First-principles data

compound	space group	case	method	remark	result
SiO₂/Si(001) (model 2)	-	O atom (bonded to 2 Si at 1.61 to 1.62 Å with an angle of 170°; 2.3 Å from the defect's centre; 2.1 Å into the amorphous SiO2 from the interface) at an O vacancy (charge 0; 0.2 Å into the amorphous SiO2 from the interface) in a stack	HSE06 ΔSCF	atoms' shifts narrowly missed their lab check; one small model of the interface	O 1s binding energy shift with respect to the same atom without the defect -0.27 eV
monoclinic ZrO2	P21/c	Ge on Zr's site, charge 0, atom: O with 3 Zr at 2.06 to 2.12 Å, 2.9 Å from the defect	r²SCAN ΔSCF	such values missed their lab check	oxygen 1s core-electron binding energy minus its value at the same site in the defect-free lattice -0.63 eV; O 1s core-level binding energy shift relative to the average over O sites in the perfect crystal -0.41 eV; initial-state O 1s binding-energy shift with respect to the corresponding site in the pristine crystal -0.66 eV; core-hole screening component of the oxygen 1s XPS chemical shift vs. the same crystallographic site in the defect-free crystal 0.03 eV